compound; symmetry; system; method; remark; hole mass (harmonic mean over directions) [m_e]
tetragonal Cs3ZnCl5; No. 140; uniaxial strain ε = -3% along [110]; DFT-PBE; doubtful; 2.009
cubic calcium hydride fluoride; No. 216; -; DFT-PBEsol; -; 2.117
orthorhombic MgPb2S2Se; No. 71; -; WC; -; 0.239
phosgenite-type Pb2CO3Br2; -; under 2.5 GPa; DFT-PBEsol; -; 0.753
orthorhombic zirconium silicate; No. 31; -; DFT-PBEsol; -; 1.817
monoclinic ordered Zr0.5Ti0.5O2; No. 7; -; DFT-PBEsol; doubtful; 2.853
monoclinic ordered Sn0.25Ge0.75Se; No. 6; under biaxial strain of +1.5% in the (001) plane; GLLB-SC; -; 0.527
trigonal Cd3BeS2Se2; No. 156; -; RPBE; -; 0.427
ScGaO3; R32; -; DFT (LDA); doubtful; 1.427
rhombohedral InGaO3; No. 161; under biaxial strain of -3% in the (11-20) plane; PW91; doubtful; 1.601
monoclinic ordered Zr0.25Ti0.75O2; No. 10; under biaxial strain of +1.5% in the (100) plane; DFT-PBEsol; -; 2.131
tetragonal Sr3Ti2SnO9; No. 123; ε = +2.4% along [100], all other strain components zero; DFT-PBE; doubtful; 1.216